Compound	System	Theory	Remark	Stable charge with the Fermi level at the VBM of 4H-SiC [e]	Stable charge with the Fermi level at the CBM of 4H-SiC [e]
extra O atom at the dangling bond of a C atom bound to three Si atoms near the interface of SiO₂ on the (0001) and (000-1) faces of 4H-SiC	1.0 Å into the 4H-SiC from its (0001̄) carbon-face interface with SiO₂ (interface 2)	HSE06 hybrid DFT	one site in one model; shallow levels aren't counted; a lower structure may be missing; the passivant also bonds to other atoms	1	-1